Compound & Symmetry & Case & Method & ρλ along the c-axis [10⁻¹⁶ Ω m²] \\
\hline
BaPt2Ga2 & I4/mmm & lattice parameters set to BaAu2Ga2 values & GGA-PBEsol & 27.70 \\
Au3AgCu2 & P4/mmm & - & r²SCAN & 10.53 \\
Ag2LaInSi & I4mm & - & r²SCAN & 12.57 \\
SrZn3Ga & I4mm & - & GGA-PBEsol & 12.37 \\
Lu2SbO2 & I4/mmm & - & r²SCAN & 5238 \\
SrZn2SnSi & I4mm & - & GGA-PBEsol & 37.83 \\
CaCd2As2 & I4/mmm & lattice parameters set to CaAg2As2 values & GGA-PBEsol & 13.16 \\
La3Zn2Sn & P4/mmm & - & r²SCAN & 21.92 \\